| Crystal | Case | Method | Remark | Relative change in ideal tensile strength σ<sub>max</sub> from the clean-boundary value [%] |
|---|---|---|---|---|
| interstitial H at the Σ5 (210)[001] symmetric tilt grain boundary in fcc Cu | one H atom per 0.14 nm² of boundary, pulled along its normal at 0 K with the lateral lattice held, 30-site bicrystal 3.6 Å across at its narrowest with boundaries 12 Å apart | PBEsol | not checked against measurements | -20.4 |